Calculated properties

cubic Na8Al6Si6O25 in No. 195
functional: DFT-r2SCAN
cell volume per atom: 15.6 Å^3/atom